First-principles data

CuC2As3 in Cmcm / rVV10 / E_f: 0.98 eV/atom
RuNiAg2 in Fm-3m / GGA-PBEsol / E_f: 0.65 eV/atom
L12 Pt3In in Pm-3m / DFT-LDA / E_f: -0.38 eV/atom
Sr2MnCdO2Se2 in Cm / WC (remark: doubtful: it includes the strain energy of another functional's geometry) / E_f: -1.80 eV/atom
Ag3SbTe4 in I-42m / HSE06 hybrid DFT / E_f: -0.12 eV/atom
CaBi2TiO6 in R3 / RPA@r²SCAN / E_f: -2.28 eV/atom
Sc2InO in R-3m / GGA-PBEsol / E_f: -1.78 eV/atom
Cu2CdTiS4 in I-42m / PET-MAD-S 1.6 (machine-learned potential) / E_f: -0.89 eV/atom
La3In2Ga in P-3m1 / PET-MAD-S 1.6 (machine-learned potential) / E_f: -0.60 eV/atom
Ta4Rh3Au5 in Cm / GGA-PBEsol / E_f: -0.22 eV/atom
NbPd in Pmma / HSE06 hybrid DFT / E_f: -0.33 eV/atom
Hg4SSeTe2 in Amm2 / HSE06 hybrid DFT / E_f: -0.24 eV/atom
ordered Zn0.75Cd0.25AsP in P1 / PET-MAD-S 1.6 (machine-learned potential) / E_f: -0.14 eV/atom
Ge2Ga2Se5 in R3m / r²SCAN+rVV10 / E_f: -0.39 eV/atom
MgScPdCu in F-43m / DFT-LDA / E_f: -0.53 eV/atom
NaICl2 in P63/mmc / r²SCAN+D3(BJ) / E_f: -1.26 eV/atom
BaSWO6 in P3 / GGA-PBEsol / E_f: -2.13 eV/atom
MgY2O4 in Imma / BEEF-vdW / E_f: -3.31 eV/atom
SrLaPd2P2 in P-3m1 / r2SCAN meta-GGA / E_f: -1.31 eV/atom
CaS2O6 in R3 / SCAN+rVV10 / E_f: -1.98 eV/atom
Rb2MgI4 in I4/mmm / DFT-LDA (remark: doubtful: it includes the strain energy of another functional's geometry) / E_f: -1.57 eV/atom
TiAu2Cu in P4mm / r2SCAN meta-GGA / E_f: -0.21 eV/atom
LaPd2Al in R-3m / rSCAN (remark: doubtful: it includes the strain energy of another functional's geometry) / E_f: -0.91 eV/atom
NbNiAl in F-43m / HSE06 hybrid DFT (remark: doubtful: it includes the strain energy of another functional's geometry) / E_f: -0.39 eV/atom